formula & symmetry & functional & remark & result \\
\hline
Bi₂AsN & P4/mmm, no. 123 & DFT-HSE06 & without LO-TO splitting & maximum zone-center phonon frequency (no LO-TO splitting) 130 cm⁻¹ \\
Pd₃Rh & Pm-3m, no. 221 & rev-vdW-DF2 & - & volume 15 Å^3/atom \\
Zn3AsCl2I & Pm & GLLB-SC & - & hole effective mass mh* harmonically averaged over directions 0.344 m_e \\
Zr4MgSiC2 & P-6m2 & DFT-PBEsol & - & ρ_calc 5.323 g cm⁻³; average distance from each atom to its closest neighbor 2.472 Å; cell parameter a 3.292 Å; unit cell dimension c 14.66 Å; mean distance d_avg of the 12 nearest atoms from the Mg site 3.300 Å \\